Simulation summary

- B₅N₂P₂As in R3m: r²SCAN heat of formation -0.2 eV/atom
- Rb₃Al₂GaBi₃H₃ in R3: r²SCAN direction-averaged hole mass m_h (harmonic mean) 0.095 mₑ, largest normal-mode wavenumber at the simulation cell's Brillouin-zone center 1614 1/cm, mixing enthalpy with respect to P3m1 RbGaBiH and P3m1 RbAlBiH 1.933 meV/atom
- TaRuAgNi in Pmmm: WC calculated VBM–CBM gap 0.0 eV
- Ni₂PtAl₃ in Cmmm: r2SCAN+rVV10 volume per atom 13 Å^3/atom
- WNb2Rh3 in P4/mmm: r²SCAN density ρ 12.29 g/cm³, ⟨d_NN⟩ 2.750 Å, lattice parameter a 2.800 Å, c 11.70 Å, average nearest-neighbor distance at the 12-coordinate W site 2.746 Å
- Mg₂PSb₃ in Cmc2₁: r²SCAN direction-averaged hole mass m_h (harmonic mean) 0.175 mₑ
- MgCdZn2O4 in P3m1: PET-OMat-S+D3(BJ) (machine-learned potential) Voigt–Reuss–Hill shear modulus 31.99 GPa, polycrystalline Young's modulus (Hill) 87.95 GPa, C11 157.8 GPa, C12 90.50 GPa, C13 94.91 GPa, C33 177.9 GPa
- Rb3AuSeS in R3c, on the lattice of K3AuSeS: r²SCAN static relative permittivity 5